| Formula | System | Functional | Remark | Result |
|---|---|---|---|---|
| surface-hydroxylated anatase TiO2(001) (4.7 OH_t/nm²) | Cl atom (in Cl2Ti; bonded to Ti; accepting an H bond from O; one of 2 alike) of the adsorbed product of the step O-H* + O-TiCl3* → (O)2TiCl2* + HCl (earlier: TiCl4 binds at O-H and loses Cl as HCl), coverage = 0.78/nm2 | r²SCAN+rVV10 | the real surface's full reconstruction is left out; the product may have lower forms | bond length d(Cl-Ti) 2.22 Å; H···acceptor distance of the hydrogen bond accepted from O 2.50 Å; Δz above the uppermost heavy atom of the adsorbate-free surface 2.4 Å |
| bare C54-TiSi2(001) | Cl atom (bonded to Ti of the surface) of reacted TaCl5 (split into Cl4Ta (on Si and Ti) and Cl (on Ti)), coverage 0.64 per nm² | r²SCAN+rVV10 | the thin slab distorts; the surface is metastable, as it has a lower form; other products may be lower | Cl–Ti bond length to the surface 2.26 Å; Δz above the uppermost heavy atom of the adsorbate-free surface 2.4 Å |
| (2×2)-O/Ru(0001) (0.25 ML, hcp hollow) | Cl atom (in Cl3Ti; bonded to Ti) of the adsorbed product of the step TiCl4 → TiCl3* + Cl*, coverage = 0.99/nm2 | r²SCAN+rVV10 | the product may have lower forms | bond length d(Cl-Ti) 2.21 Å; Δz above the uppermost heavy atom of the adsorbate-free surface 3.6 Å |